First-principles data

ordered Cs0.5Rb0.25K0.25Cl (space group P2/m)
functional: r2SCAN+D3(BJ)
remark: doubtful
hole effective mass (harmonic mean over directions): 2.004 mₑ

NaIBr2 (space group R-3m)
functional: TASK
hole effective mass (harmonic mean over directions): 1.558 mₑ

BaSrTiSeS3 (space group P21)
functional: DFT (PBEsol)
remark: doubtful
hole effective mass (harmonic mean over directions): 0.943 mₑ

MgIn2Se2Te2 (space group C2)
functional: DFT (r2SCAN)
hole effective mass (harmonic mean over directions): 0.331 mₑ

RbMgTeI (space group P3m1)
functional: DFT (PBEsol)
hole effective mass (harmonic mean over directions): 0.477 mₑ
GH: 8.17 GPa
polycrystalline Young's modulus (Hill): 21.71 GPa
C11: 33.82 GPa
C12: 13.23 GPa

CsRb3AuICl2 (space group Pm)
functional: vdW-DF-cx
remark: doubtful
hole effective mass (harmonic mean over directions): 1.892 mₑ

ordered Mg0.4Zn0.6S0.4Te0.6 (space group R3m)
functional: DFT (r2SCAN)
hole effective mass (harmonic mean over directions): 0.329 mₑ

scandium oxysulphide (space group P-3m1)
functional: DFT (PBEsol)
hole effective mass (harmonic mean over directions): 0.682 mₑ
GH: 77.88 GPa
polycrystalline Young's modulus (Hill): 198.9 GPa
C11: 243.2 GPa
C12: 108.2 GPa

CaThI6 (space group C2/m)
functional: r2SCAN+D3(BJ)
hole effective mass (harmonic mean over directions): 1.273 mₑ

ordered KLaS0.5Se1.5 (space group P3m1)
functional: OFR2
remark: doubtful
hole effective mass (harmonic mean over directions): 1.282 mₑ

TlHSe (space group Pm)
functional: DFT-LDA
remark: doubtful: the gap is so narrow that the bands may be inverted
hole effective mass (harmonic mean over directions): 0.198 mₑ

OsRuFe2P8 (space group C2/m)
functional: DFT (PBEsol)
remark: doubtful
hole effective mass (harmonic mean over directions): 0.645 mₑ

Li2YRhO4 (space group P2/m)
functional: optB88-vdW
hole effective mass (harmonic mean over directions): 2.486 mₑ

Pb2ZnO2BrCl (space group Cm)
functional: rVV10
hole effective mass (harmonic mean over directions): 1.068 mₑ
GH: 18.22 GPa
polycrystalline Young's modulus (Hill): 47.85 GPa
highest zone-center phonon frequency of the computed cell: 567.0 cm-1
mixing energy relative to Pb2ZnO2Br2 and Pb2ZnO2Cl2 in the C2/m structure: 2.571 meV atom⁻¹
polycrystalline Poisson's ratio ν (Hill average): 0.313

Ag2HgGeS2Se2 (space group C2)
functional: MS1
remark: doubtful: the gap is so narrow that the bands may be inverted
hole effective mass (harmonic mean over directions): 0.258 mₑ

YMoN3 (space group Ama2)
functional: DFT (r2SCAN)
hole effective mass (harmonic mean over directions): 0.832 mₑ